{"formula": "(100) SiO2 surface", "sg": "No. 33", "case": "5.1 Å slab", "xc": "PBE", "remark": "doubtful", "film thickness (nucleus to nucleus) [angstrom]": 2.547}